First-principles data

Ca3Ta2O8 (C2/c, no. 15)
functional: r2SCAN
vibrational free energy at 50 K: 65 meV/atom
vibrational free energy at 100 K: 63 meV/atom
vibrational free energy at 200 K: 53 meV/atom
vibrational free energy at 298 K: 36 meV/atom
vibrational free energy at 600 K: -54 meV/atom
vibrational free energy at 1000 K: -229 meV/atom

GdAlO3 (R-3c)
functional: r2SCAN
vibrational free energy at 50 K: 72 meV/atom
vibrational free energy at 100 K: 70 meV/atom
vibrational free energy at 200 K: 62 meV/atom
vibrational free energy at 298 K: 47 meV/atom
vibrational free energy at 600 K: -34 meV/atom
vibrational free energy at 1000 K: -197 meV/atom

YAg2InO4 (P-3m1, no. 164)
functional: r2SCAN
vibrational free energy at 50 K: 52 meV/atom
vibrational free energy at 100 K: 48 meV/atom
vibrational free energy at 200 K: 33 meV/atom
vibrational free energy at 298 K: 9 meV/atom
vibrational free energy at 600 K: -102 meV/atom
vibrational free energy at 1000 K: -307 meV/atom

SbBrO2F6 (P2/c)
functional: r²SCAN+rVV10
vibrational free energy at 50 K: 57 meV/atom
vibrational free energy at 100 K: 53 meV/atom
vibrational free energy at 200 K: 38 meV/atom
vibrational free energy at 298 K: 13 meV/atom
vibrational free energy at 600 K: -99 meV/atom
vibrational free energy at 1000 K: -303 meV/atom